## CaRuO4 (Pbcn), (001) surface, ending in O over O
r²SCAN results
offset of occupied surface levels above the VB edge: 0.27 eV
mean of the two principal surface stresses (tension positive): 1.9 N/m

## KLi₃PbO₄ (1 2 0) (P1̄, #2), terminated by Li over Li, Li and 3 O, from the bulk band edges
r²SCAN results
electron affinity χ: 3.20 eV

## Co2FeO4 (Imma), (001) surface, ending in half a plane of Co over 2 O and, on the other side, ending in half a plane of Co over Co2O4
r2SCAN+U results
mean E_surf: 1.40 J/m²
unoccupied surface-state position below the conduction band edge: 0.22 eV
mean direction-averaged surface stress (tensile positive): 1.8 N/m

## A-La₂O₃ (0001), terminated by O over La
r²SCAN results
Δz of surface O (positive away from the slab center): -0.06 angstrom

## lithium niobate-type ZnGeO₃ (112̄0), terminated by O over O and O, from the bulk band edges
r²SCAN results
electron affinity χ: 5.76 eV

## Na₂Se₃ (Pnma, #62), fluorine atom occupying a selenium lattice site, Wyckoff position 4c at (0.25, 0.25, 0.84)
r2SCAN with HSE06 band edges results
number of unpaired electrons in the +1 charge state: 0.00
number of unpaired electrons in the 0 charge state: 1
number of unpaired electrons in the -1 charge state: 0.00

## Ir2Si (Pnma), dilute B solute on Si's site
r²SCAN results
ΔH_soln (at solute saturation): 0.88 eV
ΔV on adding the solute: -4.6 Å³ per solute atom

## Ca₂RuIrGe₂ (0 1 0) (Ibam, #72), terminated by Ca over Ge
r²SCAN results
mean of the two principal surface stresses (tension positive): 0.8 N/m